At the phonons alone in r²SCAN, at 300 K level, ScB4 [P4/mbm, no. 127] shows an electron λ_mfp (300 K, r2SCAN) of 8.8 nm. At the AMSET without the carriers' screening of phonons (r²SCAN's bands fitted to HSE06's, with spin-orbit coupling) level, monoclinic ruthenium tetraphosphide (temperature: 600, bands: hse06, carriers: holes, doping: 19) shows an AMSET-predicted Seebeck coefficient α at nh = 10¹⁹ cm⁻³ and T = 600 K of 473 μV K⁻¹, an AMSET-calculated p-type power factor maximized over carrier concentration at 600 K of 81.9 μW/(cm K²), a maximum p-type power factor along the best axis at 600 K from AMSET of 126.6 μW/(cm K²), an AMSET p-type PF_best/PF_worst at 600 K and the optimal doping for the best axis of 2.2 and a ZT_max (p-type, T = 600 K, κph assumed) of 2.00. According to r²SCAN+rVV10, NaLi2In3Se3S3 [Cm, no. 8] has a density ρ of 4.77 g/cm3, an energy above the convex hull of competing phases of 34 meV atom⁻¹ and an E_coh per atom of 3.51 eV per atom. At the r2SCAN meta-GGA level, CsNi2P2 [C2/m, no. 12] shows a magnetic moment of 0.0 μB/atom. According to r2SCAN meta-GGA, Ni2CdIn [Fm-3m] has an E_form of 0.0 eV per atom. According to HSE06+D3, BaMg2Bi2 [Pnma] has a calculated Eg^dir of 1.03 eV, a density ρ of 6.41 g/cm3 and an energy above the convex hull of competing phases of 35 meV atom⁻¹. Experimentally, BaMg2Bi2 (Al2CaSi2 type, P-3m1) has a density of 5.95 g/cm³ (X-ray density). At the DFT (PBEsol) level, the (131) surface of Pt5Si3 [Amm2, no. 38] shows an E_surf of 1.6 J m-2. According to DFT (PBEsol), Ba2TiTaO6 [Fm-3m] has a magnetic moment of 0.0 μB/atom.